compound, symmetry, case, method, remark, formation energy [eV/atom]
KLaAs, Imm2, -, LDA, doubtful: it includes the strain energy of another functional's geometry, -0.6
Ta₂Mo₅, C2/m, -, PET-OMAD-S (machine-learned potential), -, -0.1
Mo2CrRuN4, P-3m1, -, r2SCAN+rVV10, -, -0.3
Ta3TiC2Pb2, P3m1, -, optB86b-vdW, doubtful: it includes the strain energy of another functional's geometry, -0.3
TiWAl₁₀, P312, -, HSE06, -, -0.2
TiCu2Pt, P4/mmm, -, PET-OMat-S (machine-learned potential), -, -0.3
LiSrHfNbO₆, F-43m, -, WC, -, -3.1
Ta₂MoSi₂C₅, P3m1, "ordered, space group P3m1, 21% unlike pairs", rMS-RPBEl, doubtful: it includes the strain energy of another functional's geometry, 0.2